DFT results

HSE06 ΔSCF on r2SCAN+rVV10 geometries gives a surface O atom (bonded to H and Hf, and to Al of the adsorbate; 0.2 Å below the adsorbate-free surface's top heavy atom) beside the adsorbed product of the step O-H* + AlMe2(OiPr) → O-AlMe(OiPr)* + CH4 on hydroxyl-covered m-HfO₂(1̄11) with terminal OH at 2.3/nm², bridging OH at 2.3/nm² and H₂O at 2.3/nm² (adsorbed at an areal density of 0.76/nm²) (remark: its lab check passed, but had no case like this; the product may have lower forms) a BE(O 1s) relative to E_vac of the surface prior to adsorption (single-line experimental calibration) of 537.30 eV and a XPS chemical shift of O 1s from the substrate component of 2.58 eV.